Si–Si bond oxidation by ClO⁻ in water at a SiF₂-Si edge site of the H-capped Si10 cage cluster modeling Si(100) (microsolvated by 3 additional waters, 1 mol/L etchant, concerted oxidation) was studied in ωB97M-V/C-PCM//B3LYP-D4 (remark: this method missed its lab check; the change with temperature is unreliable; rough, as its top isn't a saddle; only the oxidant's O transfer was searched, and its Cl transfer may be much faster), where its log10 of the Eyring rate per bond in s⁻¹ (80 °C, 1 mol/L of etchant) equals 5.6.